monoclinic NiP2, (100) in-plane biaxial strain of -0.8%; DFT (PBEsol); longest distance from P to its first shell of neighbours: 2.224 Å; strain normal to the (100) plane: 0.827 %
Ge3N2P2 (Pm), (001) in-plane biaxial strain of +1%; DFT (PBE); longest distance from P to its first shell of neighbours: 2.650 Å; strain normal to the (001) plane: -0.972 %
MnPS3 (C2/m), -1.5% uniaxial strain along [100]; rev-vdW-DF2; longest distance from P to its first shell of neighbours: 2.212 Å; mean transverse strain: 0.323 %
Li3PS2Se2 (Fmm2), -1.5% uniaxial deformation along [001]; DFT (PBE); longest distance from P to its first shell of neighbours: 2.229 Å; mean transverse strain: 0.314 %